Calculated properties

[HSE06 on r²SCAN geometries] GaP (No. 216), substitutional Ni on the Ga site at the P-core 30° Shockley partial, Burgers vector 1/6⟨112⟩, line along ⟨110⟩, glide plane (111), core structure: glide set, with its core atoms paired along the line, one defect per 15.4 Å of line (remark: not checked against measurements; one charge is missing in this method): bulk defect level (0/-1) above Ev = 0.38 eV, bulk defect level (-1/-2) above Ev = 1.64 eV
[HSE06 on r²SCAN geometries] SiC (No. 216), N interstitial at the Si-core Lomer dislocation, Burgers vector 1/2⟨110⟩, line along ⟨110⟩, glide plane (001), core structure: 5/7 ring, one defect per 12.3 Å of line (remark: not checked against measurements; the crystal between the cell's cores is strongly sheared): bulk defect level (0/-1) above Ev = 2.20 eV
[r2SCAN meta-GGA] GaSb (No. 216), V_Ga defect at the 90° Shockley partial with Ga core, Burgers vector 1/6⟨112⟩, line along ⟨110⟩, glide plane (111), core structure: glide set, with the double-period reconstruction, one defect per 17.3 Å of line (remark: not checked against measurements): bulk defect level (0/-1) above Ev = 0.06 eV, bulk defect level (-1/-2) above Ev = 0.15 eV, bulk defect level (-2/-3) above Ev = 0.28 eV
[r2SCAN meta-GGA] Si (No. 227), Nb_Si at a Lomer edge dislocation, Burgers vector 1/2⟨110⟩, line along ⟨110⟩, glide plane (001), core structure: 5/7 ring, one defect per 15.4 Å of line (remark: not checked against measurements; the crystal between the cell's cores is strongly sheared): bulk defect level (+1/0) above Ev = 0.21 eV, bulk defect level (0/-1) above Ev = 0.39 eV